AgIn$_3$ (space group P6$_3$/mmc), $\mathrm{Co_{Ag}}$, 1 out of 6
functional: PW91
remark: doubtful: it includes the strain energy of another functional's geometry
substitutional energy: 1.14 eV

ordered Mg$_{0.5}$Zn$_{0.5}$O (space group Amm2), $\mathrm{Ga_{Zn}}$ (site 3 of 3), 1 out of 6
functional: PBEsol+D3(BJ)
remark: doubtful: it includes the strain energy of another functional's geometry
substitutional energy: 1.13 eV

RuAl$_2$ (space group I4/mmm), $\mathrm{Au_{Ru}}$, 1 out of 9
functional: DFT-LDA
remark: doubtful: it includes the strain energy of another functional's geometry
substitutional energy: 1.71 eV

corundum (aluminum(III) oxide), $\mathrm{F_{O}}$, 1 out of 24
functional: SevenNet-0+D3(BJ) (machine-learned potential)
substitutional energy: 1.64 eV

GeHfO$_4$ (space group P6$_3$mc), $\mathrm{Ga_{Ge}}$, 1 out of 6
functional: SevenNet-l3i5 (machine-learned potential)
substitutional energy: 1.34 eV

cubic perovskite strontium titanium trioxide, $\mathrm{P_{O}}$, 1 out of 24
functional: GGA-PBEsol
substitutional energy: 8.47 eV

ruthenia (RuO$_2$) (space group P4$_2$/mnm), $\mathrm{Ir_{Ru}}$, 1 out of 8
functional: revPBE
remark: doubtful: it includes the strain energy of another functional's geometry
substitutional energy: 0.59 eV

Ta3Fe (space group Fm-3m), V substituting for Ta (next to 4 Fe and 4 Ta), 1 in 24
functional: GGA-PBE
remark: doubtful: it includes the strain energy of another functional's geometry
substitutional energy: 0.18 eV

C15 ZrZn$_2$, $\mathrm{In_{Zn}}$, 1 out of 16
functional: r2SCAN meta-GGA
substitutional energy: 0.06 eV

Hf2TiCN2 (space group P3m1), Se substituting for C, 1 in 4
functional: r2SCAN+rVV10
remark: doubtful: it includes the strain energy of another functional's geometry
substitutional energy: 2.41 eV

CSi$_7$ (space group Amm2), $\mathrm{As_{C}}$, 1 out of 4
functional: PET-OMat-S (machine-learned potential)
substitutional energy: -1.75 eV

ordered Sn$_{0.5}$Ge$_{0.5}$ (space group P6$_3$mc), $\mathrm{Sb_{Ge}}$, 1 out of 18
functional: GGA-PBE
remark: doubtful: it includes the strain energy of another functional's geometry
substitutional energy: 0.30 eV

SrIn$_2$As$_2$ (space group P6$_3$/mmc), $\mathrm{Si_{As}}$, 1 out of 12
functional: GGA-PBEsol
remark: doubtful
substitutional energy: 1.46 eV

Al$_2$NP (space group P3m1), $\mathrm{C_{N}}$, 1 out of 9
functional: GGA-PBEsol
remark: doubtful
substitutional energy: 2.11 eV

rock-salt ZnO (space group Fm-3m), Li substituting for Zn, 1 in 16
functional: PET-OMat-S (machine-learned potential)
substitutional energy: -0.88 eV

In3Ga3PAs5 (space group R3), Pb substituting for In (site 3 of 3), 1 in 12
functional: GGA-PBEsol
remark: doubtful
substitutional energy: 1.17 eV

W$_2$MoSi$_6$ (space group Fmmm), $\mathrm{Ge_{Si}}$ (next to 3 Mo, 5 Si and 2 W), 1 out of 18
functional: PET-OMAD-S (machine-learned potential)
substitutional energy: 0.67 eV

Cd2SSe (space group P3m1), As substituting for Se, 1 in 9
functional: GGA-PBEsol
substitutional energy: 2.05 eV

ordered W$_{0.5}$Mo$_{0.5}$Al$_5$ (space group P312), $\mathrm{Ge_{Al}}$ (site 5 of 5), 1 out of 40
functional: PET-OMat-S (machine-learned potential)
substitutional energy: 0.59 eV

Ti2CN (space group Pmmn), S substituting for N, 1 in 8
functional: optB88-vdW
remark: doubtful: it includes the strain energy of another functional's geometry
substitutional energy: 2.34 eV

wurtzite cadmium(II) selenide, $\mathrm{Te_{Se}}$, 1 out of 18
functional: r2SCAN meta-GGA
remark: doubtful: it includes the strain energy of another functional's geometry
substitutional energy: 0.49 eV

ordered InAs$_{0.5}$Sb$_{0.5}$ (space group P3m1), $\mathrm{Sn_{Sb}}$ (site 1 of 3), 1 out of 9
functional: r2SCAN meta-GGA
substitutional energy: 0.95 eV

SnMoS4 (space group P-6m2), In substituting for Sn, 1 in 4
functional: PET-OMat-S+D3(BJ) (machine-learned potential)
substitutional energy: 0.18 eV

ordered Hf$_{0.5}$Zr$_{0.5}$N (space group P4/mmm), $\mathrm{Na_{Hf}}$, 1 out of 8
functional: GGA-PBE
substitutional energy: 1.78 eV